First-principles data

When RuNi2Cu in P-6m2 (-1.5% uniaxial strain along [1-100]) is calculated with MACE-MPA-0 (machine-learned potential), the average volume per atom is 12 Å^3/atom.

We ran PET-OMat-S (machine-learned potential) on Mg3Ti2Ru in P4/mmm and found that its lowest zone-center optical phonon frequency (negative if imaginary) is 79.14 cm^-1.

When ZnInGaS₄ in I4̄ is calculated with DFT-HSE06, the lowest zone-center optical phonon frequency (negative if imaginary) is 92.78 cm^-1.

We ran DFT-HSE06 on SrZn₂F₆ in C2/m ((001)-plane biaxial strain: -1.2%) and found that its computed minimum direct energy gap is 7.311 eV.

When Mg₂Cd₃S₂Te₃ in Imm2 is calculated with DFT-PBEsol, the computed E_g is 0.8 eV.

We ran mBEEF on HfTiAu₂ in P4mm and found that its density of states within about 0.2 eV of the Fermi energy is 0.490 states/eV per atom and its Fermi velocity averaged over the Fermi surface is 4.595 10⁵ m/s.

When rock-salt SrO ((001)-plane biaxial strain: -1.6%) is calculated with r²SCAN+D3(BJ)-ATM, the strain energy E_s is 6.218 meV/atom and the half-trace of the in-plane stress tensor (compression negative) is -3.813 GPa.

We ran PET-MAD-S 1.6 (machine-learned potential) on MgAs2 in I4122 (at 3 GPa) and found that its average volume per atom is 23 Å^3/atom.

When LiTiPtAl in F4̄3m (same cell size and shape as LiTiPtIn) is calculated with DFT-PBEsol, the computed minimum direct energy gap is 1.348 eV.

We ran DFT-r2SCAN on PtAgCu₂ in Cmmm and found that its average volume per atom is 14 Å^3/atom.

When V6SiAs in Pm-3 is calculated with PET-MAD-S 1.6 (machine-learned potential), the shear modulus (VRH average) is 94.71 GPa, the aggregate Young's modulus Y (VRH) is 240.8 GPa, the second-order elastic constant C11 is 319.4 GPa, the second-order elastic constant C12 is 103.3 GPa, the second-order elastic constant C44 is 86.75 GPa and the Voigt-Reuss-Hill Poisson ratio ν_VRH is 0.271.

We ran DFT-PBEsol on Ba2Ga2TaNbO10 in P-1 (+1.2% biaxial strain in the (001) plane) and found that its static dielectric constant is 28.

When zinc-blende ZnS in F-43m (+1.5% shear strain between [110] and [001]) is calculated with DFT-PBEsol, the lowest zone-center optical phonon frequency (negative if imaginary) is 278.8 cm^-1, the mean phonon thermal conductivity κ_ph at a temperature of 300 K is 40.46 W/(m·K) and the mean κ_lat of the monoisotopic crystal at T = 300 K is 46.75 W/(m·K). When unstrained ZnS (cubic, F-43m) is measured, the thermal conductivity is 0.27 W/(cm K) (300 K).

We ran LAK on wurtzite MgTe in P6₃mc (-3% uniaxial deformation along [112̄0], cell otherwise fixed) and found that its computed E_g is 3.3 eV. As measured, unstrained MgTe (β, wurtzite, P63mc) has a band gap of 3.49 eV (direct).

We ran N12-SX on Hg₂InAlI₄ in P1 and found that its computed E_g is 2.1 eV.

When Ta₂Si in I4/mcm ((110)-plane biaxial strain: +2.4%) is calculated with DFT-HSE06, the lowest zone-center optical phonon frequency (negative if imaginary) is 93.96 cm^-1.

We ran DFT (LDA) on Rb₃Al₂GaBi₃H₃ in R3 and found that its computed E_g is 0.2 eV.

We ran r²SCAN+D3(BJ) on O1-NiO₂ in P3̄m1 (applied [11̄00]–[0001] shear of +2.4%) and found that its lowest zone-center optical phonon frequency (negative if imaginary) is 531.9 cm^-1.

When BaPtInSn2 in Imm2 (-0.8% biaxial strain in the (001) plane) is calculated with PET-OMAD-S (machine-learned potential), the average volume per atom is 26 Å^3/atom.

We ran DFT-r2SCAN on BeZn₂CdS₄ in P4̄2m and found that its hole effective mass (harmonic mean over directions) is 0.461 m_e.

We ran OFR2 on Y₃SiC in Pm3̄m and found that its E_f is -0.6 eV per atom.

When In₂HfBr₂I₄ in C2/m is calculated with DFT-HSE06, the computed minimum direct energy gap is 2.950 eV.

We ran DFT-r2SCAN on Ti₃WZn₂ in P4/mmm (same cell size and shape as Ti₃WAl₂) and found that its phonon-limited basal-plane resistivity at 300 K is 30.54 uOhm cm, its phonon-limited resistivity along the c axis at 300 K is 89.96 uOhm cm, its electron-phonon coupling strength λ is 0.373 and its electron MFP at 300 K is 4.057 nm.

We ran PET-MAD-S 1.6 (machine-learned potential) on Cs2K2BeBi2 in R-3m and found that its incompressibility is 11 GPa.

We ran DFT-r2SCAN on NbGe₂ in I4/mmm and found that its density of states within about 0.2 eV of the Fermi energy is 0.293 states/eV per atom and its Fermi velocity averaged over the Fermi surface is 7.385 10⁵ m/s.

We ran r²SCAN+D3(BJ)-ATM on BeMg₃Te₄ in Cm and found that its mean electronic dielectric constant ε_∞ is 5.437 and its n_avg (long-wavelength limit, mean over directions) is 2.332.

When YCuSTe in R3̄m is calculated with DFT-PBEsol (remark: doubtful), the static dielectric constant is 19.

We ran PET-OMat-S (machine-learned potential) on CaRuSn in P4/nmm and found that its lowest zone-center optical phonon frequency (negative if imaginary) is 93.48 cm^-1.

When C40 NbSi2 in P6422 is calculated with DFT-HSE06 (remark: without LO-TO splitting), the ω_max(Γ) is 409 cm^-1.

We ran DFT-r2SCAN on Pb₂SnSTe₂ in P3m1 and found that its E_f is -0.5 eV per atom.

We ran DFT-PBEsol on A15 Mo₃Al in Pm3̄n and found that its E_f is -0.2 eV per atom.

When B2 VRu in Pm3̄m is calculated with PET-OMat-S (machine-learned potential), the E_f is -0.2 eV per atom.